DFT results

Crystal  Space group  Method  Result
monoclinic Y2Cl3  #12  r2SCAN+rVV10  Y 4d PDOS per atom integrated over occupied states 1.7; centroid of the occupied Y 4d PDOS (E_VBM = 0) -2.43 eV; Cl 3p PDOS per atom integrated over occupied states 5.4; centroid of the occupied Cl 3p PDOS (E_VBM = 0) -5.75 eV
tetragonal Tl2ReOCl5  #107  r2SCAN+rVV10  Tl 6s PDOS per atom integrated over occupied states 2.0; centroid of the occupied Tl 6s PDOS (E_VBM = 0) -4.24 eV; Tl 6p PDOS per atom integrated over occupied states 0.5; centroid of the occupied Tl 6p PDOS (E_VBM = 0) -3.81 eV; Re 5d PDOS per atom integrated over occupied states 4.8; centroid of the occupied Re 5d PDOS (E_VBM = 0) -4.31 eV
tetragonal ScMg3Pt12  #123  DFT (r2SCAN)  Sc 3d PDOS per atom integrated over occupied states 1.9; mean energy of the filled scandium 3d states measured from the Fermi level -3.10 eV; Pt 5d PDOS per atom integrated over occupied states 9.0; mean energy of the filled platinum 5d states measured from the Fermi level -3.33 eV
tetragonal U2Ir2Sn  #127  DFT (r2SCAN)  U 6d PDOS per atom integrated over occupied states 2.8; mean energy of the filled uranium 6d states measured from the Fermi level -3.33 eV; U 5f PDOS per atom integrated over occupied states 2.9; mean energy of the filled uranium 5f states measured from the Fermi level -0.99 eV; Ir 5d PDOS per atom integrated over occupied states 7.8; mean energy of the filled iridium 5d states measured from the Fermi level -3.16 eV
Mg3Pt3In  R-3m  DFT (r2SCAN)  Pt 5d PDOS per atom integrated over occupied states 9.4; mean energy of the filled platinum 5d states measured from the Fermi level -3.55 eV; In 5s PDOS per atom integrated over occupied states 1.3; mean energy of the filled indium 5s states measured from the Fermi level -6.75 eV; In 5p PDOS per atom integrated over occupied states 2.7; mean energy of the filled indium 5p states measured from the Fermi level -3.77 eV
rhombohedral SrCa2Pd6PtB2  #166  DFT (r2SCAN)  Pd 4d PDOS per atom integrated over occupied states 9.3; mean energy of the filled palladium 4d states measured from the Fermi level -3.56 eV; Pt 5d PDOS per atom integrated over occupied states 9.3; mean energy of the filled platinum 5d states measured from the Fermi level -2.66 eV; B 2p PDOS per atom integrated over occupied states 2.4; mean energy of the filled boron 2p states measured from the Fermi level -4.47 eV
monoclinic NbNi2Pt2  #15  DFT (r2SCAN)  Nb 4d PDOS per atom integrated over occupied states 4.2; mean energy of the filled niobium 4d states measured from the Fermi level -3.27 eV; Ni 3d PDOS per atom integrated over occupied states 8.8; mean energy of the filled nickel 3d states measured from the Fermi level -1.69 eV; Pt 5d PDOS per atom integrated over occupied states 8.9; mean energy of the filled platinum 5d states measured from the Fermi level -3.95 eV
orthorhombic KLa4Te5  #71  r2SCAN+rVV10  K 3p PDOS per atom integrated over occupied states 6.0; mean energy of the filled potassium 3p states measured from the Fermi level -14.96 eV; La 5d PDOS per atom integrated over occupied states 2.1; La 4f PDOS per atom integrated over occupied states 0.2; mean energy of the filled lanthanum 4f states measured from the Fermi level -2.20 eV; Te 5s PDOS per atom integrated over occupied states 1.6
Rb3Au3Bi2  R-3m  r2SCAN+rVV10  Rb 4p PDOS per atom integrated over occupied states 6.0; centroid of the occupied Rb 4p PDOS (E_VBM = 0) -11.93 eV; Au 5d PDOS per atom integrated over occupied states 9.8; centroid of the occupied Au 5d PDOS (E_VBM = 0) -3.47 eV; Bi 6s PDOS per atom integrated over occupied states 1.8; centroid of the occupied Bi 6s PDOS (E_VBM = 0) -10.33 eV
orthorhombic Ti13Bi3  #38  DFT (r2SCAN)  Ti 3d PDOS per atom integrated over occupied states 2.9; mean energy of the filled titanium 3d states measured from the Fermi level -1.19 eV; Bi 6s PDOS per atom integrated over occupied states 1.7; mean energy of the filled bismuth 6s states measured from the Fermi level -11.86 eV; Bi 6p PDOS per atom integrated over occupied states 3.8; mean energy of the filled bismuth 6p states measured from the Fermi level -3.69 eV
MgIn4Sn4  I4/mmm  DFT (r2SCAN)  Sn 5p PDOS per atom integrated over occupied states 2.5; mean energy of the filled tin 5p states measured from the Fermi level -3.08 eV
Rb2YPuS4  P2/m  r2SCAN+rVV10  Rb 4p PDOS per atom integrated over occupied states 6.0; centroid of the occupied Rb 4p PDOS (E_VBM = 0) -11.57 eV; Y 4d PDOS per atom integrated over occupied states 1.7; Pu 6d PDOS per atom integrated over occupied states 2.0; Pu 5f PDOS per atom integrated over occupied states 5.3; centroid of the occupied Pu 5f PDOS (E_VBM = 0) -0.72 eV
tetragonal CoNiAl2  #123  DFT (r2SCAN)  Co 3d PDOS per atom integrated over occupied states 8.0; mean energy of the filled cobalt 3d states measured from the Fermi level -2.12 eV; Ni 3d PDOS per atom integrated over occupied states 8.9; mean energy of the filled nickel 3d states measured from the Fermi level -2.52 eV; Al 3p PDOS per atom integrated over occupied states 2.4; mean energy of the filled aluminum 3p states measured from the Fermi level -4.46 eV
AgSiF6  P-1  DFT (r2SCAN)  Ag 4d PDOS per atom integrated over occupied states 9.3; centroid of the occupied Ag 4d PDOS (E_VBM = 0) -2.02 eV; Si 3p PDOS per atom integrated over occupied states 0.6; centroid of the occupied Si 3p PDOS (E_VBM = 0) -5.31 eV; F 2p PDOS per atom integrated over occupied states 5.6; centroid of the occupied F 2p PDOS (E_VBM = 0) -3.17 eV
monoclinic PbPdIO6  #5  DFT (r2SCAN)  Pb 6s PDOS per atom integrated over occupied states 1.9; centroid of the occupied Pb 6s PDOS (E_VBM = 0) -6.10 eV; Pb 6p PDOS per atom integrated over occupied states 0.7; centroid of the occupied Pb 6p PDOS (E_VBM = 0) -4.55 eV; Pd 4d PDOS per atom integrated over occupied states 8.1; centroid of the occupied Pd 4d PDOS (E_VBM = 0) -3.44 eV
orthorhombic Mg4RhPd2  #65  DFT (r2SCAN)  Rh 4d PDOS per atom integrated over occupied states 9.0; mean energy of the filled rhodium 4d states measured from the Fermi level -1.80 eV; Pd 4d PDOS per atom integrated over occupied states 9.7; mean energy of the filled palladium 4d states measured from the Fermi level -3.33 eV
tetragonal Co2NiPt  #119  DFT (r2SCAN)  Co 3d PDOS per atom integrated over occupied states 7.7; mean energy of the filled cobalt 3d states measured from the Fermi level -2.85 eV; Ni 3d PDOS per atom integrated over occupied states 8.8; mean energy of the filled nickel 3d states measured from the Fermi level -2.20 eV; Pt 5d PDOS per atom integrated over occupied states 9.0; mean energy of the filled platinum 5d states measured from the Fermi level -4.17 eV
orthorhombic La6AgGa5  #71  DFT (r2SCAN)  La 5d PDOS per atom integrated over occupied states 2.2; mean energy of the filled lanthanum 5d states measured from the Fermi level -1.85 eV; La 4f PDOS per atom integrated over occupied states 0.2; mean energy of the filled lanthanum 4f states measured from the Fermi level -1.01 eV; Ag 4d PDOS per atom integrated over occupied states 9.7; mean energy of the filled silver 4d states measured from the Fermi level -4.85 eV
orthorhombic ordered LaIn0.5Al1.5  #69  DFT (r2SCAN)  In 5p PDOS per atom integrated over occupied states 2.3; mean energy of the filled indium 5p states measured from the Fermi level -1.95 eV; Al 3p PDOS per atom integrated over occupied states 2.2; mean energy of the filled aluminum 3p states measured from the Fermi level -1.97 eV
V5Si3  I4/mcm  DFT (r2SCAN)  V 3d PDOS per atom integrated over occupied states 4.1; mean energy of the filled vanadium 3d states measured from the Fermi level -2.12 eV; Si 3p PDOS per atom integrated over occupied states 3.0; mean energy of the filled silicon 3p states measured from the Fermi level -4.04 eV
Ca6Ga2Sb  Immm  DFT (r2SCAN)  Sb 5p PDOS per atom integrated over occupied states 4.7; mean energy of the filled antimony 5p states measured from the Fermi level -2.62 eV
LaRh2SnAs  P4/nmm  DFT (r2SCAN)  As 4p PDOS per atom integrated over occupied states 3.4; mean energy of the filled arsenic 4p states measured from the Fermi level -3.96 eV
tetragonal Ta4VSi3  #140  DFT (r2SCAN)  Ta 5d PDOS per atom integrated over occupied states 4.2; mean energy of the filled tantalum 5d states measured from the Fermi level -2.71 eV; V 3d PDOS per atom integrated over occupied states 4.0; mean energy of the filled vanadium 3d states measured from the Fermi level -1.81 eV; Si 3p PDOS per atom integrated over occupied states 2.9; mean energy of the filled silicon 3p states measured from the Fermi level -4.08 eV
YFeNi4  Cmmm  DFT (r2SCAN)  Y 4d PDOS per atom integrated over occupied states 2.3; mean energy of the filled yttrium 4d states measured from the Fermi level -2.76 eV; Fe 3d PDOS per atom integrated over occupied states 6.6; mean energy of the filled iron 3d states measured from the Fermi level -3.37 eV; Ni 3d PDOS per atom integrated over occupied states 8.8; mean energy of the filled nickel 3d states measured from the Fermi level -2.08 eV
Mg3Au4Al  P4/mmm  DFT (r2SCAN)  Au 5d PDOS per atom integrated over occupied states 9.8; mean energy of the filled gold 5d states measured from the Fermi level -5.31 eV; Al 3p PDOS per atom integrated over occupied states 2.9; mean energy of the filled aluminum 3p states measured from the Fermi level -4.14 eV
Zr2FeGe2  C2/m  DFT (r2SCAN)  Zr 4d PDOS per atom integrated over occupied states 3.1; mean energy of the filled zirconium 4d states measured from the Fermi level -2.16 eV; Fe 3d PDOS per atom integrated over occupied states 6.8; mean energy of the filled iron 3d states measured from the Fermi level -2.45 eV; Ge 4s PDOS per atom integrated over occupied states 1.3; mean energy of the filled germanium 4s states measured from the Fermi level -9.46 eV
orthorhombic BaMnF5  #19  r2SCAN+U  Ba 5p PDOS per atom integrated over occupied states 6.0; centroid of the occupied Ba 5p PDOS (E_VBM = 0) -10.67 eV; Mn 3d PDOS per atom integrated over occupied states 4.8; centroid of the occupied Mn 3d PDOS (E_VBM = 0) -3.82 eV; F 2p PDOS per atom integrated over occupied states 5.7; centroid of the occupied F 2p PDOS (E_VBM = 0) -3.78 eV
Zr2Pd  I4/mcm  DFT (r2SCAN)  Zr 4d PDOS per atom integrated over occupied states 3.0; mean energy of the filled zirconium 4d states measured from the Fermi level -1.45 eV; Pd 4d PDOS per atom integrated over occupied states 9.1; mean energy of the filled palladium 4d states measured from the Fermi level -4.00 eV
monoclinic C10H14ClN5O4  #11  r2SCAN+rVV10  C 2p PDOS per atom integrated over occupied states 2.5; centroid of the occupied C 2p PDOS (E_VBM = 0) -5.42 eV; H 1s PDOS per atom integrated over occupied states 0.6; centroid of the occupied H 1s PDOS (E_VBM = 0) -6.58 eV; O 2p PDOS per atom integrated over occupied states 4.7; centroid of the occupied O 2p PDOS (E_VBM = 0) -2.89 eV
triclinic C17H16Cl2N2  #2  r2SCAN+rVV10  C 2p PDOS per atom integrated over occupied states 2.8; centroid of the occupied C 2p PDOS (E_VBM = 0) -4.73 eV; H 1s PDOS per atom integrated over occupied states 0.7; centroid of the occupied H 1s PDOS (E_VBM = 0) -5.34 eV; N 2p PDOS per atom integrated over occupied states 3.5; centroid of the occupied N 2p PDOS (E_VBM = 0) -2.81 eV
tetragonal CeIr2B2C  #139  DFT (r2SCAN)  Ce 5d PDOS per atom integrated over occupied states 2.0; mean energy of the filled cerium 5d states measured from the Fermi level -3.39 eV; Ce 4f PDOS per atom integrated over occupied states 1.0; mean energy of the filled cerium 4f states measured from the Fermi level -0.92 eV; Ir 5d PDOS per atom integrated over occupied states 7.8; mean energy of the filled iridium 5d states measured from the Fermi level -3.21 eV
triclinic Ag3Zn2Ga3  #2  DFT (r2SCAN)  Ga 4p PDOS per atom integrated over occupied states 2.6; mean energy of the filled gallium 4p states measured from the Fermi level -3.69 eV